According to PBEsol, hexagonal ordered Sr0.5Ca0.5O [P-6m2] has a cell volume per atom of 15.0 Å3/atom.